First-principles data

compound  symmetry  case  functional  remark  result
Ga₃AlN₄ (gallium aluminum nitride)  No. 215  +2% (001) biaxial strain, out-of-plane dimension fixed  PBEsol  -  mean distance to the nearest neighbour 1.940 Å; shortest distance from Ga to its first shell of neighbours 1.973 Å; longest distance from Ga to its first shell of neighbours 1.973 Å
intermetallic MgPd₃  No. 221  using the MgAg₃ cell parameters  PBE  -  mean distance to the nearest neighbour 2.942 Å; mean distance from the Pd site to its 12 nearest neighbours 2.942 Å
FeB-type SiTi  No. 62  uniaxial strain ∥ [100]: +3%, transverse dimensions constant  PBEsol  -  mean distance to the nearest neighbour 2.479 Å; shortest distance from Si to its first shell of neighbours 2.402 Å; longest distance from Si to its first shell of neighbours 2.787 Å
MnFeSSe  -  sheet, +2.4% uniaxial strain in its plane, at right angles to a shortest lattice vector, other dimensions held  PBEsol  doubtful  mean distance to the nearest neighbour 2.247 Å; height between the outermost atoms 2.686 Å; shortest distance from S to its first shell of neighbours 2.208 Å; longest distance from S to its first shell of neighbours 2.216 Å
In₂SSe  No. 160  uniaxial strain ∥ [0001]: +1.5%, transverse dimensions constant  PBE+D3(BJ)  -  mean distance to the nearest neighbour 2.601 Å; shortest distance from S to its first shell of neighbours 2.558 Å; longest distance from S to its first shell of neighbours 2.558 Å
Bi2Se  I41/amd  +1.5% uniaxial strain along [001], other dimensions held  PBEsol  -  mean distance to the nearest neighbour 2.959 Å; shortest distance from Bi to its first shell of neighbours 2.959 Å; longest distance from Bi to its first shell of neighbours 3.223 Å
C₅GeSi₆  No. 8  -4.5% (010) biaxial strain, out-of-plane dimension fixed  PBEsol  -  mean distance to the nearest neighbour 1.871 Å; shortest distance from Si to its first shell of neighbours 1.800 Å; longest distance from Si to its first shell of neighbours 2.200 Å
CaGeMoO₆  No. 149  using the SrGeMoO₆ cell parameters  PBE  -  mean distance to the nearest neighbour 2.005 Å; mean distance from the Ca site to its 6 nearest neighbours 2.538 Å
Ga₂SeTe  No. 156  +1.6% (0001) biaxial strain, out-of-plane dimension fixed  r²SCAN+D3(BJ)  -  mean distance to the nearest neighbour 2.508 Å; shortest distance from Ga to its first shell of neighbours 2.422 Å; longest distance from Ga to its first shell of neighbours 2.642 Å
AgGaSSe  -  2D sheet, using the InGaSSe cell parameters  PBEsol  -  mean distance to the nearest neighbour 2.385 Å; height between the outermost atoms 4.357 Å; mean distance from the Ag site to its 4 nearest neighbours 2.346 Å
SnTe₂ (tin telluride)  -  2D sheet  r²SCAN  -  mean distance to the nearest neighbour 2.954 Å; height between the outermost atoms 3.501 Å; lattice constant a 4.121 Å; mean distance from the Te site to its 3 nearest neighbours 2.954 Å
Ba₂ZrTiO₆ (barium zirconium titanium oxide)  No. 225  uniaxial strain ∥ [001]: +1%, transverse dimensions constant  PBEsol  -  mean distance to the nearest neighbour 2.179 Å; shortest distance from Ti to its first shell of neighbours 1.982 Å; longest distance from Ti to its first shell of neighbours 2.007 Å
Ge₃Si  No. 156  +5.4% [11̄00]/[0001] shear strain  PBEsol  -  mean distance to the nearest neighbour 2.415 Å; shortest distance from Ge to its first shell of neighbours 2.405 Å; longest distance from Ge to its first shell of neighbours 2.471 Å
fluorite CdF₂  -  using the CaF₂ cell parameters  PBE  -  mean distance to the nearest neighbour 2.386 Å; mean distance from the Cd site to its 8 nearest neighbours 2.386 Å
C₂PbSi₂Sn  No. 156  +1.5% (0001) biaxial strain, out-of-plane dimension fixed  rev-vdW-DF2  -  mean distance to the nearest neighbour 2.135 Å; shortest distance from Pb to its first shell of neighbours 2.812 Å; longest distance from Pb to its first shell of neighbours 3.202 Å
AsScSe₂Te  -  2D sheet, using the ScSbSe₂Te cell parameters  PBEsol  -  mean distance to the nearest neighbour 2.748 Å; height between the outermost atoms 6.312 Å; mean distance from the As site to its 6 nearest neighbours 2.768 Å